Computed values

Crystal & Symmetry & Method & Remark & Heat of formation [eV atom⁻¹] \\
\hline
orthorhombic Au$_{5}$Mn & Amm2 & HSE & not the ground state; doubtful: it includes the strain energy of another functional's geometry & -0.11 \\
orthorhombic Al$_{3}$Rh$_{5}$ & Cmmm & GGA-PBEsol & - & -0.74 \\
InAl3AsSb3 & Amm2 & r²SCAN & - & -0.31 \\
monoclinic MnRuLaSi$_{2}$ & C2 & MACE-MPA-0 (machine-learned potential) & - & -0.73 \\